Relaxed structures from a DFT study of Cr on Ge's site in Ge4Se3S (P-1)

They can include metastable forms and reference structures, such as a clean host or a free molecule. Learned potentials proposed many of the starting structures, and made any amorphous part.

A periodic cell (CrGe31S8Se24, charge +4), relaxed in r2SCAN+rVV10 with forces of up to 0.19 eV/Å left:
64
Lattice="-11.7588 0.0165 -0.0215 3.5389 -2.9523 -10.8487 -3.7098 -11.5476 0.0072" pbc="T T T"
Ge -6.151 -13.201 -9.71
Ge -3.533 -10.471 -9.655
Ge -7.076 -7.808 -9.742
Ge -1.08 -7.731 -9.626
Se -11.539 -11.525 -9.381
Ge 1.472 -5.084 -9.366
Ge -4.653 -4.571 -9.395
Ge -9.127 -10.751 -9.253
Se -9.493 -8.2 -9.28
Se -3.58 -7.985 -9.261
Se -1.059 -5.2 -9.281
Se 1.827 -2.557 -9.343
Se -7.214 -4.768 -9.219
Se -6.073 -10.716 -9.14
Cr -11.263 -13.863 -8.916
Se -8.706 -13.637 -8.901
S -2.881 -11.088 -7.31
Se -1.684 -2.196 -7.279
Se -0.639 -8.235 -7.12
Se -6.579 -7.782 -7.147
S -4.069 -5.046 -7.115
Ge -2.88 -13.451 -7.026
Ge -12.313 -10.753 -7.024
S -9.998 -5.336 -7.018
S -8.9 -10.75 -6.838
Ge -4.039 -7.457 -6.763
Ge -1.669 -4.71 -6.824
Ge -9.916 -7.79 -6.734
Ge -7.679 -4.976 -6.688
Se -7.754 -2.181 -6.721
Ge -6.51 -10.305 -6.574
Ge -8.943 -13.028 -6.018
Ge -4.365 -9.698 -4.24
Ge -2.031 -6.924 -4.179
Ge -3.072 -1.265 -4.158
Se -4.308 -12.291 -4.073
Ge -10.296 -9.57 -4.082
Ge -7.918 -6.833 -4.091
Ge -11.31 -3.906 -4.143
Ge -5.402 -3.929 -4.108
Ge -9.097 -1.074 -4.011
S -1.98 -9.364 -3.897
Se -5.382 -6.459 -3.867
Se -10.25 -12.138 -3.78
S -7.904 -9.243 -3.772
Se -11.272 -6.456 -3.839
S -3 -3.612 -3.823
S -8.944 -3.496 -3.731
Se -4.874 -9.385 -1.73
Se -2.448 -6.483 -1.66
Se -11.848 -3.526 -1.652
Se -3.514 -0.673 -1.732
Se -10.851 -9.263 -1.59
Se -8.359 -6.382 -1.623
Se -5.916 -3.581 -1.637
Se -9.526 -0.58 -1.579
Ge -13.405 -9.563 -1.536
Ge -0.296 -0.994 -1.523
Ge -7.361 -9.691 -1.437
Ge -4.93 -6.87 -1.365
Ge -10.872 -6.734 -1.362
Ge -2.581 -3.948 -1.42
Ge -8.46 -3.834 -1.379
Ge -5.979 -1.091 -1.302

A periodic cell (CrGe31S8Se24, charge +4, atomic moments summing to 2 μB), relaxed in r2SCAN+rVV10 with forces of up to 0.12 eV/Å left:
64
Lattice="-11.7588 0.0165 -0.0215 3.5389 -2.9523 -10.8487 -3.7098 -11.5476 0.0072" pbc="T T T"
Ge -6.013 -13.338 -9.592
Ge -1.079 -7.716 -9.578
Ge -7.06 -7.596 -9.595
Ge -3.431 -10.597 -9.483
Ge -9.226 -10.66 -9.412
Ge 1.405 -4.958 -9.434
Ge -4.597 -4.712 -9.412
Se -2.145 -13.978 -9.315
Se 0.097 -11.297 -9.272
Se -1.132 -5.195 -9.279
Cr -11.369 -13.792 -9.223
Se -9.477 -8.103 -9.231
Se -3.557 -8.072 -9.237
Se -8.588 -13.748 -9.055
Se -5.954 -10.867 -9.146
Se -7.13 -4.909 -9.136
S -2.902 -11.069 -7.153
Se -1.69 -2.272 -7.157
Se -0.627 -8.141 -7.106
Se -6.538 -7.923 -7.08
S -10.01 -5.233 -7.054
S -4.058 -5.165 -7.08
S -8.883 -10.876 -6.987
Ge -12.283 -10.682 -6.855
Ge 0.86 -1.922 -6.908
Ge -4.018 -7.567 -6.753
Ge -1.666 -4.8 -6.811
Se -7.693 -2.249 -6.821
Ge -9.905 -7.652 -6.732
Ge -6.523 -10.447 -6.644
Ge -7.667 -4.817 -6.592
Ge -8.898 -13.251 -6.454
Ge -4.305 -9.731 -4.286
Ge -3.086 -1.183 -4.258
Ge -1.994 -6.912 -4.223
Ge -5.412 -3.961 -4.204
Ge -10.281 -9.592 -4.069
Ge -7.939 -6.845 -4.081
Ge 0.422 -3.893 -4.127
Ge -12.779 -12.581 -4.047
Se -4.299 -12.278 -3.916
S -1.935 -9.335 -3.859
Se -10.26 -12.131 -3.806
S -7.901 -9.245 -3.754
Se -5.417 -6.47 -3.823
Se -11.267 -6.422 -3.805
S -3.05 -3.56 -3.831
S -8.978 -3.451 -3.755
Se -4.865 -9.36 -1.774
Se -3.558 -0.661 -1.77
Se -2.465 -6.448 -1.699
Se -5.987 -3.519 -1.732
Se -10.811 -9.264 -1.589
Se -8.359 -6.371 -1.608
Se -11.909 -3.516 -1.637
Se -9.519 -0.592 -1.571
Ge -13.348 -9.578 -1.493
Ge -7.352 -9.701 -1.421
Ge -2.646 -3.926 -1.438
Ge -8.488 -3.829 -1.395
Ge -0.277 -1.01 -1.414
Ge -4.925 -6.864 -1.332
Ge -10.855 -6.734 -1.292
Ge -6.04 -1.024 -1.34

A periodic cell (CrGe31S8Se24, charge +2), relaxed in r2SCAN+rVV10 with forces of up to 0.12 eV/Å left:
64
Lattice="-11.7588 0.0165 -0.0215 3.5389 -2.9523 -10.8487 -3.7098 -11.5476 0.0072" pbc="T T T"
Ge -6.078 -13.244 -9.658
Ge -7.118 -7.576 -9.721
Ge -1.086 -7.708 -9.588
Ge -3.459 -10.543 -9.514
Ge -9.223 -10.686 -9.431
Ge 1.422 -4.98 -9.428
Ge -4.562 -4.685 -9.432
Se -1.992 -14.021 -9.252
Se 0.123 -11.43 -9.272
Se -9.511 -8.125 -9.292
Se -1.115 -5.173 -9.254
Se -6.005 -10.77 -9.191
Se -3.58 -8.02 -9.233
Se -7.119 -4.774 -9.21
Se -8.665 -13.737 -9.039
Cr -11.333 -13.818 -8.933
S -2.924 -11.035 -7.164
Se -6.581 -7.807 -7.16
Se -1.72 -2.196 -7.207
Se -0.647 -8.162 -7.089
S -9.95 -5.311 -7.061
S -4.055 -5.083 -7.097
S -8.863 -10.821 -6.988
Ge -2.911 -13.416 -6.917
Ge -12.312 -10.681 -6.921
Ge -9.902 -7.743 -6.761
Ge -1.665 -4.729 -6.795
Ge -6.491 -10.351 -6.674
Ge -4.045 -7.484 -6.745
Ge -7.633 -4.969 -6.721
Se -7.693 -2.233 -6.727
Ge -8.81 -13.136 -6.399
Ge -4.383 -9.694 -4.187
Ge -2.028 -6.925 -4.155
Ge -11.31 -3.932 -4.153
Ge -10.277 -9.652 -4.115
Ge -7.925 -6.862 -4.116
Ge -5.447 -3.92 -4.104
Ge -3.117 -1.206 -4.146
Se -4.331 -12.273 -3.969
Ge -9.05 -1.089 -4.041
Se -5.398 -6.461 -3.861
Se -10.217 -12.199 -3.81
S -1.987 -9.354 -3.838
S -7.89 -9.276 -3.799
Se -11.264 -6.473 -3.844
S -3.049 -3.578 -3.814
S -8.945 -3.521 -3.752
Se -4.882 -9.364 -1.685
Se -2.468 -6.465 -1.656
Se -11.861 -3.536 -1.665
Se -3.536 -0.669 -1.694
Se -10.816 -9.3 -1.618
Se -8.351 -6.421 -1.642
Se -5.944 -3.568 -1.616
Se -9.492 -0.622 -1.597
Ge -13.356 -9.609 -1.485
Ge -7.379 -9.682 -1.441
Ge -4.956 -6.842 -1.354
Ge -8.476 -3.875 -1.396
Ge -2.614 -3.926 -1.42
Ge -0.264 -1.016 -1.444
Ge -10.857 -6.765 -1.347
Ge -6.03 -1.053 -1.321

A periodic cell (CrGe31S8Se24, charge +2, atomic moments summing to 1.9 μB), relaxed in r2SCAN+rVV10 with forces of up to 0.11 eV/Å left:
64
Lattice="-11.7588 0.0165 -0.0215 3.5389 -2.9523 -10.8487 -3.7098 -11.5476 0.0072" pbc="T T T"
Ge -6.025 -13.303 -9.623
Ge -1.082 -7.699 -9.561
Ge -7.08 -7.575 -9.637
Ge -3.429 -10.571 -9.485
Ge -9.243 -10.656 -9.409
Ge 1.406 -4.941 -9.403
Ge -4.62 -4.689 -9.439
Se -2.156 -13.956 -9.283
Se 0.055 -11.282 -9.271
Se -9.503 -8.089 -9.251
Se -1.138 -5.174 -9.257
Cr -11.388 -13.775 -9.235
Se -5.982 -10.821 -9.205
Se -3.577 -8.045 -9.242
Se -7.153 -4.888 -9.155
Se -8.637 -13.722 -9.111
Se -1.731 -2.206 -7.176
S -2.928 -11.018 -7.145
Se -0.633 -8.13 -7.09
Se -6.567 -7.888 -7.118
S -4.095 -5.095 -7.102
S -8.892 -10.862 -6.998
S -9.992 -5.233 -7.034
Ge -12.304 -10.66 -6.833
Ge -4.051 -7.509 -6.756
Ge -1.707 -4.732 -6.792
Se -7.674 -2.251 -6.828
Ge 0.823 -1.867 -6.849
Ge -6.514 -10.431 -6.69
Ge -9.898 -7.657 -6.74
Ge -7.641 -4.822 -6.595
Ge -8.875 -13.257 -6.483
Ge -4.332 -9.715 -4.23
Ge -2.017 -6.91 -4.159
Ge -5.416 -3.953 -4.162
Ge -3.102 -1.165 -4.174
Ge -12.752 -12.626 -4.067
Ge -10.26 -9.666 -4.106
Ge -7.93 -6.889 -4.109
Ge 0.429 -3.933 -4.123
Se -4.29 -12.279 -3.915
Se -5.395 -6.487 -3.865
Se -10.218 -12.212 -3.83
S -7.876 -9.304 -3.792
S -1.953 -9.337 -3.825
Se -11.271 -6.457 -3.811
S -3.034 -3.571 -3.818
S -8.955 -3.507 -3.781
Se -4.866 -9.365 -1.725
Se -5.948 -3.566 -1.679
Se -3.507 -0.684 -1.673
Se -10.792 -9.304 -1.603
Se -2.463 -6.466 -1.644
Se -8.326 -6.42 -1.623
Se -11.88 -3.521 -1.631
Se -9.462 -0.631 -1.596
Ge -13.321 -9.621 -1.477
Ge -7.361 -9.7 -1.437
Ge -4.947 -6.853 -1.368
Ge -8.47 -3.876 -1.417
Ge -2.629 -3.932 -1.435
Ge -0.229 -1.011 -1.428
Ge -10.833 -6.77 -1.303
Ge -6.008 -1.056 -1.337

A periodic cell (CrGe31S8Se24, atomic moments summing to 3.3 μB), relaxed in r2SCAN+rVV10 with forces of up to 0.12 eV/Å left:
64
Lattice="-11.7588 0.0165 -0.0215 3.5389 -2.9523 -10.8487 -3.7098 -11.5476 0.0072" pbc="T T T"
Cr -0.351 -13.16 -9.933
Ge -5.834 -13.497 -9.492
Ge -9.297 -10.491 -9.489
Ge -6.928 -7.674 -9.529
Ge -1.07 -7.693 -9.491
Ge 1.28 -4.819 -9.469
Ge -3.404 -10.614 -9.396
Ge -4.499 -4.83 -9.42
Se -2.674 -13.887 -9.279
Se -8.354 -13.841 -9.26
Se -0.024 -10.747 -9.284
Se -7.024 -5.158 -9.258
Se -5.922 -10.957 -9.208
Se -3.56 -8.082 -9.198
Se -9.422 -7.981 -9.224
Se -1.217 -5.172 -9.204
Se -7.716 -2.137 -7.529
S -8.868 -10.914 -7.117
S -9.979 -5.107 -7.118
S -2.926 -10.984 -7.043
Se -6.516 -8.007 -7.022
Se -0.629 -7.998 -6.988
S -4.078 -5.192 -7.042
Se -1.745 -2.247 -6.989
Ge -8.963 -13.328 -6.841
Ge -12.287 -10.565 -6.805
Ge -7.616 -4.599 -6.84
Ge 0.83 -1.863 -6.783
Ge -6.481 -10.566 -6.747
Ge -4.002 -7.604 -6.71
Ge -9.875 -7.517 -6.724
Ge -1.691 -4.787 -6.714
Ge -9.013 -1.128 -4.162
Ge -10.221 -9.726 -4.115
Ge -7.901 -6.931 -4.117
Ge -2.027 -6.943 -4.119
Ge -5.429 -3.981 -4.136
Ge 0.425 -3.937 -4.107
Ge -3.1 -1.16 -4.149
Ge -4.313 -9.754 -4.016
Se -10.194 -12.274 -3.867
Se -4.284 -12.28 -3.75
Se -11.274 -6.473 -3.836
Se -5.385 -6.534 -3.779
S -3.043 -3.57 -3.774
S -8.943 -3.544 -3.829
S -1.954 -9.362 -3.699
S -7.831 -9.336 -3.731
Se -9.366 -0.712 -1.656
Se -10.75 -9.34 -1.615
Se -8.35 -6.441 -1.628
Se -2.447 -6.436 -1.62
Se -11.834 -3.566 -1.607
Se -5.974 -3.584 -1.647
Se -3.555 -0.693 -1.648
Se -4.862 -9.349 -1.459
Ge -13.236 -9.741 -1.353
Ge -8.492 -3.91 -1.443
Ge -2.605 -3.905 -1.387
Ge -6.055 -1.061 -1.356
Ge -7.436 -9.727 -1.338
Ge -10.848 -6.8 -1.325
Ge -4.936 -6.767 -1.251
Ge -0.099 -1.073 -1.258

A periodic cell (CrGe31S8Se24, charge -2, atomic moments summing to 3.4 μB), relaxed in r2SCAN+rVV10:
64
Lattice="-11.7588 0.0165 -0.0215 3.5389 -2.9523 -10.8487 -3.7098 -11.5476 0.0072" pbc="T T T"
Cr -0.353 -13.139 -10.286
Ge -6.928 -7.67 -9.577
Ge -5.763 -13.513 -9.474
Ge -9.367 -10.499 -9.53
Ge -1.044 -7.706 -9.5
Ge 1.287 -4.733 -9.491
Ge -3.397 -10.628 -9.388
Ge -4.47 -4.838 -9.425
Se -2.647 -13.801 -9.262
Se -0.1 -10.742 -9.283
Se -8.29 -13.859 -9.239
Se -5.911 -10.97 -9.203
Se -3.538 -8.094 -9.199
Se -9.42 -7.958 -9.247
Se -6.998 -5.169 -9.249
Se -1.213 -5.174 -9.19
Se -7.672 -2.162 -7.65
S -8.875 -10.915 -7.142
S -9.961 -5.08 -7.127
S -2.918 -10.967 -7.032
Se -6.516 -8.027 -7.05
Se -0.627 -7.987 -6.978
S -4.061 -5.196 -7.04
Se -1.737 -2.252 -6.954
Ge -8.98 -13.33 -6.836
Ge -12.266 -10.571 -6.818
Ge -7.599 -4.559 -6.833
Ge 0.849 -1.853 -6.777
Ge -6.501 -10.575 -6.732
Ge -4.002 -7.608 -6.711
Ge -9.87 -7.489 -6.746
Ge -1.668 -4.797 -6.7
Ge -7.879 -6.907 -4.173
Ge -10.244 -9.707 -4.117
Ge -2.016 -7.072 -4.052
Ge -11.362 -4.004 -4.063
Ge -5.42 -3.896 -4.118
Ge -9.029 -1.153 -4.112
Ge -3.046 -1.116 -4.052
Ge -4.343 -9.743 -4.043
Se -10.19 -12.288 -3.917
S -7.815 -9.326 -3.862
Se -11.253 -6.59 -3.857
Se -5.364 -6.453 -3.838
S -8.946 -3.588 -3.843
S -3.035 -3.538 -3.743
Se -4.258 -12.223 -3.595
S -2.033 -9.434 -3.511
Se -10.632 -9.436 -1.654
Se -8.323 -6.454 -1.678
Se -5.035 -9.24 -1.589
Se -2.476 -6.461 -1.605
Se -11.776 -3.681 -1.621
Se -5.983 -3.549 -1.64
Se -9.282 -0.825 -1.577
Se -3.608 -0.604 -1.608
Ge -8.506 -3.918 -1.467
Ge -7.659 -9.604 -1.45
Ge -2.495 -3.925 -1.369
Ge -6.107 -1.01 -1.396
Ge -10.811 -6.939 -1.348
Ge -4.987 -6.718 -1.309
Ge -13.478 -9.939 -1.052
Ge 0.015 -0.841 -1.02

A periodic cell (CrGe31S8Se24, charge -1, atomic moments summing to 3.9 μB), relaxed in r2SCAN+rVV10 with forces of up to 0.11 eV/Å left:
64
Lattice="-11.7588 0.0165 -0.0215 3.5389 -2.9523 -10.8487 -3.7098 -11.5476 0.0072" pbc="T T T"
Cr -0.264 -13.195 -10.18
Ge -5.783 -13.512 -9.472
Ge -9.362 -10.494 -9.488
Ge -6.937 -7.679 -9.528
Ge -1.058 -7.698 -9.478
Ge 1.29 -4.74 -9.466
Ge -3.392 -10.629 -9.38
Ge -4.487 -4.834 -9.42
Se -2.629 -13.813 -9.263
Se -0.082 -10.757 -9.274
Se -8.309 -13.858 -9.236
Se -5.908 -10.968 -9.199
Se -3.555 -8.091 -9.2
Se -9.437 -7.968 -9.227
Se -7.011 -5.177 -9.227
Se -1.21 -5.158 -9.198
Se -7.649 -2.175 -7.577
S -8.891 -10.917 -7.122
S -9.979 -5.074 -7.109
S -2.933 -10.973 -7.023
Se -6.507 -8.03 -7.025
Se -0.622 -7.988 -6.973
S -4.071 -5.197 -7.038
Se -1.715 -2.257 -6.968
Ge -8.956 -13.344 -6.815
Ge -12.286 -10.576 -6.817
Ge -7.6 -4.582 -6.801
Ge 0.859 -1.857 -6.783
Ge -6.511 -10.583 -6.741
Ge -3.99 -7.609 -6.712
Ge -9.876 -7.479 -6.73
Ge -1.678 -4.799 -6.71
Ge -9.028 -1.134 -4.161
Ge -4.319 -9.759 -4.07
Ge -10.269 -9.716 -4.116
Ge -2.022 -6.982 -4.115
Ge -7.916 -6.92 -4.149
Ge -5.42 -3.954 -4.137
Ge 0.423 -3.956 -4.092
Ge -3.084 -1.15 -4.129
Se -10.206 -12.271 -3.88
S -7.87 -9.331 -3.779
Se -11.274 -6.499 -3.825
Se -5.396 -6.502 -3.81
S -8.943 -3.551 -3.83
S -3.036 -3.564 -3.757
Se -4.283 -12.272 -3.706
S -1.974 -9.376 -3.647
Se -10.735 -9.365 -1.607
Se -4.923 -9.318 -1.576
Se -8.348 -6.445 -1.641
Se -2.457 -6.442 -1.621
Se -11.817 -3.601 -1.603
Se -5.985 -3.571 -1.649
Se -9.371 -0.73 -1.631
Se -3.576 -0.661 -1.635
Ge -7.483 -9.691 -1.378
Ge -8.5 -3.914 -1.442
Ge -2.583 -3.914 -1.368
Ge -6.078 -1.042 -1.371
Ge -13.265 -9.774 -1.257
Ge -10.841 -6.824 -1.308
Ge -4.953 -6.763 -1.282
Ge -0.1 -1.053 -1.17

A periodic cell (CrGe31S8Se24, charge +1, atomic moments summing to 2.7 μB), relaxed in r2SCAN+rVV10 with forces of up to 0.11 eV/Å left:
64
Lattice="-11.7588 0.0165 -0.0215 3.5389 -2.9523 -10.8487 -3.7098 -11.5476 0.0072" pbc="T T T"
Ge -6.025 -13.287 -9.647
Ge -1.081 -7.699 -9.573
Ge -7.076 -7.576 -9.65
Ge -3.435 -10.563 -9.488
Ge -9.235 -10.659 -9.417
Ge 1.419 -4.931 -9.414
Ge -4.599 -4.69 -9.44
Se -2.133 -13.945 -9.283
Se 0.06 -11.281 -9.287
Se -9.501 -8.096 -9.275
Cr -11.366 -13.769 -9.243
Se -5.988 -10.81 -9.201
Se -3.58 -8.041 -9.23
Se -1.127 -5.17 -9.248
Se -7.134 -4.882 -9.165
Se -8.622 -13.726 -9.11
Se -1.716 -2.198 -7.19
S -2.917 -11.021 -7.145
Se -0.622 -8.135 -7.094
Se -6.562 -7.87 -7.122
S -4.084 -5.088 -7.102
S -8.892 -10.85 -7.002
S -9.976 -5.23 -7.043
Ge 0.834 -1.864 -6.853
Ge -12.294 -10.662 -6.848
Ge -9.89 -7.658 -6.753
Ge -1.692 -4.721 -6.793
Se -7.653 -2.252 -6.841
Ge -6.513 -10.414 -6.686
Ge -4.041 -7.5 -6.745
Ge -7.625 -4.825 -6.6
Ge -8.864 -13.247 -6.471
Ge -4.368 -9.708 -4.169
Ge -10.263 -9.685 -4.133
Ge -7.931 -6.9 -4.126
Ge -2.037 -6.915 -4.143
Ge -5.429 -3.944 -4.12
Ge 0.428 -3.946 -4.131
Ge -3.117 -1.152 -4.127
Ge -9.037 -1.102 -4.105
Se -4.309 -12.265 -3.89
Se -5.403 -6.483 -3.858
Se -10.207 -12.231 -3.831
S -7.876 -9.322 -3.794
S -1.98 -9.335 -3.808
Se -11.278 -6.474 -3.841
S -3.047 -3.56 -3.804
S -8.951 -3.536 -3.791
Se -4.893 -9.352 -1.686
Se -10.807 -9.312 -1.621
Se -2.468 -6.464 -1.643
Se -8.343 -6.426 -1.634
Se -5.958 -3.571 -1.641
Se -11.865 -3.535 -1.648
Se -3.529 -0.678 -1.639
Se -9.448 -0.647 -1.628
Ge -13.327 -9.645 -1.469
Ge -7.393 -9.693 -1.43
Ge -4.963 -6.832 -1.351
Ge -8.484 -3.887 -1.425
Ge -2.624 -3.923 -1.419
Ge -0.212 -1.022 -1.405
Ge -10.85 -6.778 -1.344
Ge -6.03 -1.055 -1.33

A periodic cell (CrGe31S8Se24, charge +4), relaxed in r2SCAN+rVV10 with forces of up to 0.23 eV/Å left:
64
Lattice="-11.7588 0.0165 -0.0215 3.5389 -2.9523 -10.8487 -3.7098 -11.5476 0.0072" pbc="T T T"
Ge -6.952 -7.572 -9.745
Ge -11.835 -13.667 -9.587
Se -0.157 -10.989 -9.622
Ge -5.91 -13.251 -9.415
Ge -9.287 -10.573 -9.443
Se -9.437 -8.055 -9.401
Ge -1.063 -7.839 -9.373
Ge 1.387 -5.048 -9.426
Ge -4.489 -4.645 -9.391
Se -2.532 -14.032 -9.314
Ge -3.503 -10.574 -9.23
Se -7.031 -5.021 -9.203
Se -8.409 -13.653 -9.08
Se -1.102 -5.348 -9.097
Se -3.513 -8.099 -9.037
Se -5.933 -10.805 -8.787
Cr -11.89 -11.007 -7.415
Se -11.53 -13.432 -7.062
S -9.563 -10.797 -7.062
Se -6.562 -7.724 -7.056
S -9.919 -5.37 -7.065
S -2.333 -11.21 -7.05
Se -0.4 -8.635 -7.017
S -4.017 -5.003 -7.013
Se -1.602 -2.225 -6.973
Ge -9.731 -7.804 -6.88
Ge 0.922 -2.045 -6.835
Ge -7.575 -5.094 -6.678
Ge -8.992 -13.151 -6.611
Ge -1.639 -4.74 -6.629
Ge -4.039 -7.345 -6.531
Ge -6.511 -10.021 -5.908
Ge -2.009 -6.922 -4.183
Ge -11.235 -3.974 -4.162
Ge -4.338 -9.798 -4.135
Ge -10.375 -9.689 -4.073
Ge -7.996 -6.777 -4.1
Ge -5.46 -3.816 -4.108
Ge -9.014 -1.156 -4.079
Ge -3.124 -1.132 -4.127
Se -5.445 -6.396 -3.957
S -2.004 -9.346 -3.877
S -7.916 -9.245 -3.87
Se -11.254 -6.524 -3.851
Se -4.294 -12.278 -3.85
Se -10.206 -12.239 -3.792
S -8.867 -3.576 -3.78
S -3.047 -3.507 -3.824
Se -4.95 -9.29 -1.788
Se -2.512 -6.413 -1.743
Se -11.826 -3.536 -1.668
Se -3.55 -0.65 -1.657
Se -10.788 -9.341 -1.589
Se -8.336 -6.464 -1.603
Se -5.928 -3.565 -1.59
Se -9.41 -0.657 -1.608
Ge -13.325 -9.666 -1.49
Ge -7.424 -9.675 -1.462
Ge -5.037 -6.711 -1.487
Ge -2.611 -3.877 -1.455
Ge -8.45 -3.912 -1.408
Ge -10.85 -6.82 -1.347
Ge -6.041 -1.028 -1.284
Ge -0.137 -1.033 -1.342

A periodic cell (CrGe31S8Se24, charge +4, atomic moments summing to 2 μB), relaxed in r2SCAN+rVV10 with forces of up to 0.13 eV/Å left:
64
Lattice="-11.7588 0.0165 -0.0215 3.5389 -2.9523 -10.8487 -3.7098 -11.5476 0.0072" pbc="T T T"
Ge -11.809 -13.486 -9.629
Ge -6.98 -7.579 -9.612
Se -0.112 -10.943 -9.499
Ge -9.336 -10.533 -9.538
Ge 1.348 -4.887 -9.454
Ge -5.908 -13.35 -9.429
Ge -1.041 -7.769 -9.398
Ge -4.532 -4.722 -9.417
Se -2.528 -13.89 -9.288
Ge -3.406 -10.609 -9.259
Se -9.472 -8.005 -9.332
Se -8.409 -13.735 -9.163
Se -7.069 -5.043 -9.218
Se -3.52 -8.094 -9.07
Se -1.126 -5.243 -9.124
Se -5.952 -10.85 -8.952
Cr -11.943 -10.881 -7.087
S -9.278 -10.811 -7.091
Se -6.587 -7.84 -7.054
S -9.965 -5.207 -7.097
Se -7.741 -1.969 -7.08
S -2.595 -11.088 -6.991
Se -0.48 -8.366 -6.97
S -4.065 -5.099 -7.039
Se -1.679 -2.233 -6.982
Ge -9.802 -7.647 -6.798
Ge 0.868 -1.931 -6.763
Ge -8.938 -13.211 -6.704
Ge -7.648 -4.78 -6.735
Ge -1.699 -4.754 -6.652
Ge -4.064 -7.471 -6.606
Ge -6.667 -10.31 -6.519
Ge -1.896 -7.057 -4.351
Ge -4.256 -9.822 -4.332
Ge -6.836 -12.677 -4.185
Ge -11.254 -3.983 -4.217
Ge -5.511 -3.832 -4.108
Ge -10.355 -9.647 -3.983
Ge -8.036 -6.818 -4.036
Ge -9.011 -1.144 -4.039
Se -4.298 -12.311 -3.882
Se -5.499 -6.388 -3.94
S -3.112 -3.515 -3.853
S -1.912 -9.429 -3.816
S -7.979 -9.24 -3.816
Se -11.185 -6.544 -3.828
S -8.891 -3.563 -3.762
Se -10.215 -12.207 -3.727
Se -4.901 -9.313 -1.883
Se -2.495 -6.431 -1.867
Se -11.862 -3.58 -1.713
Se -3.538 -0.64 -1.687
Se -5.931 -3.575 -1.582
Se -9.45 -0.678 -1.563
Ge -7.38 -9.643 -1.467
Se -10.789 -9.351 -1.5
Ge -4.971 -6.791 -1.499
Se -8.339 -6.436 -1.52
Ge -2.619 -3.927 -1.502
Ge -13.331 -9.698 -1.429
Ge -8.456 -3.889 -1.365
Ge -0.197 -1.085 -1.376
Ge -10.854 -6.823 -1.297
Ge -6.002 -1.043 -1.237

A periodic cell (CrGe31S8Se24, charge +2), relaxed in r2SCAN+rVV10 with forces of up to 0.13 eV/Å left:
64
Lattice="-11.7588 0.0165 -0.0215 3.5389 -2.9523 -10.8487 -3.7098 -11.5476 0.0072" pbc="T T T"
Ge -6.98 -7.513 -9.726
Se -0.052 -10.981 -9.586
Ge -9.217 -10.531 -9.593
Ge -11.762 -13.631 -9.471
Ge -5.905 -13.32 -9.466
Se -9.444 -8.034 -9.367
Ge -1.063 -7.826 -9.401
Ge 1.366 -5.008 -9.439
Ge -4.539 -4.687 -9.426
Ge -3.455 -10.572 -9.294
Se -2.461 -14.011 -9.249
Se -7.092 -4.973 -9.19
Se -8.392 -13.702 -9.146
Se -3.533 -8.089 -9.106
Se -1.133 -5.319 -9.123
Se -5.982 -10.811 -8.992
Cr -11.968 -10.93 -7.374
S -9.205 -10.805 -7.159
S -2.431 -11.195 -7.13
Se -6.621 -7.765 -7.122
S -9.959 -5.363 -7.071
S -4.068 -5.045 -7.054
Se -11.411 -13.326 -6.981
Se -0.493 -8.558 -6.978
Se -1.659 -2.205 -7.017
Ge -9.827 -7.802 -6.808
Ge 0.886 -2.012 -6.761
Ge -8.88 -13.19 -6.651
Ge -7.645 -5.06 -6.663
Ge -1.688 -4.735 -6.662
Ge -4.072 -7.421 -6.591
Ge -6.742 -10.272 -6.516
Ge -4.329 -9.737 -4.186
Ge -2.017 -6.95 -4.175
Ge -11.31 -3.934 -4.162
Ge -6.836 -12.645 -4.122
Ge -10.303 -9.677 -4.089
Ge -7.98 -6.855 -4.126
Ge -5.475 -3.849 -4.135
Ge -9.037 -1.111 -4.096
Se -5.441 -6.435 -3.953
Se -4.298 -12.26 -3.859
Se -10.201 -12.236 -3.818
S -7.899 -9.276 -3.846
S -1.959 -9.348 -3.806
Se -11.274 -6.495 -3.849
S -8.93 -3.532 -3.811
S -3.074 -3.503 -3.83
Se -4.91 -9.317 -1.752
Se -2.508 -6.414 -1.722
Se -11.864 -3.533 -1.663
Se -10.762 -9.326 -1.614
Se -8.359 -6.423 -1.634
Se -5.959 -3.549 -1.627
Se -9.431 -0.657 -1.607
Se -3.554 -0.636 -1.635
Ge -13.297 -9.661 -1.458
Ge -7.41 -9.65 -1.46
Ge -5.022 -6.773 -1.474
Ge -2.639 -3.877 -1.462
Ge -10.855 -6.808 -1.364
Ge -8.481 -3.876 -1.446
Ge -0.183 -1.018 -1.365
Ge -6.047 -1.013 -1.322
